Calculated properties

The 96 O atoms in amorphous In-Ga-Zn-O (In:Ga:Zn = 5:1:3) (melt-quench model no. 1, without defects) was studied in r²SCAN with semicore states (remark: such values missed their lab check; a learned potential made the glass), where its ¹⁷O C_Q magnitude averaged over all sites equals 2.79 MHz, its average absolute ¹⁷O NQCC (C_Q) across the 23 sites bonded to 3 metal cations equals 4.15 MHz and its average absolute ¹⁷O NQCC (C_Q) across the 73 sites bonded to 4 metal cations equals 2.37 MHz. amorphous InGaZnO4 (cooled at 270 K/ps) (defect-free) was studied in HSE06 on r²SCAN geometries (remark: such values missed their lab check; a learned potential made the glass), where its average absolute oxygen-17 quadrupole coupling constant C_Q (mean of 8 quenched samples) equals 3.91 MHz, its mean absolute C_Q(¹⁷O), min. of 8 quenched samples equals 3.64 MHz, its highest per-sample mean magnitude of the ¹⁷O nuclear quadrupole coupling constant C_Q across 8 quenched samples equals 4.21 MHz, its scatter (1σ) of the mean size of the quadrupole coupling C_Q of ¹⁷O (over 8 quenched samples) equals 0.17 MHz, its mean size of the quadrupole coupling C_Q of ⁶⁷Zn (mean over 8 quenched samples) equals 24.4 MHz and its mean size of the quadrupole coupling C_Q of ⁶⁷Zn (lowest of 8 quenched samples) equals 19.6 MHz. Within r²SCAN, the 99 O atoms in amorphous In-Ga-Zn oxide (In:Ga:Zn = 1:2:1) (defect-free, quenched sample 4) (remark: such values missed their lab check; a learned potential made the glass) is found to have a ¹⁷O C_Q magnitude averaged over all sites of 4.34 MHz, an average absolute ¹⁷O NQCC (C_Q) across the 65 sites bonded to 3 metal cations of 5.18 MHz and an average absolute ¹⁷O NQCC (C_Q) across the 33 sites bonded to 4 metal cations of 2.64 MHz.